crystal, method, remark, result
gas-phase reaction Se(tBu)2 → SeH(tBu) + Me2C=CH2, ωB97M-V//PBE0-D3(BJ), not checked against measurements, reaction enthalpy at 298 K 67.1 kJ/mol; Gibbs energy of reaction at 298 K and 1 bar 10 kJ/mol; Gibbs energy of reaction at 500 K and 1 bar -30 kJ/mol; Gibbs energy of reaction at 700 K and 1 bar -69 kJ/mol
gas-phase reaction CH3CH(CH3)CH(CH3)CH3 → CH3CH(CH3)CHCH3 + CH3, PBE0-D3(BJ), not checked against measurements, reaction enthalpy at 298 K 349.4 kJ/mol; reaction entropy at 298 K and 1 bar 191 J/(mol K)
the gas-phase reaction HfCp2Me2 + NH3 → HfCp2Me(NH2) + CH4, CCSD(T)//PBE0-D3(BJ), not checked against measurements, reaction enthalpy at 298 K -111.5 kJ/mol
gas-phase reaction Bi(NMe2)3 + NH3 → Bi(NH2)(NMe2)2 + HNMe2, r2SCAN-D4//PBE0-D3(BJ), not checked against measurements, reaction enthalpy at 298 K 3.4 kJ/mol